We ran LAK on interstitial F in a stack of amorphous HfO2 between TiN(001) electrodes with 5.2 more O per nm² (2.5 Å from the electrode's outer plane at interface 1, 8.6×10¹³ per cm²) (remark: one site in one model) and found that its Bader electrons gained by the electrode from the defect is -0.55 and its Bader effective charge of the F atom (negative = electrons gained) is -0.81 e.
When an O vacancy in a stack of amorphous Al2O3 between Ru(0001) electrodes (2.2 Å from the electrode's outer plane at interface 2, at a site bonded to 2 Al + 1 Ru, 10.5×10¹³ per cm²) is calculated with HSE06 (remark: one site in one model; run without spin), the Bader electrons gained by the electrode from the defect is 1.31.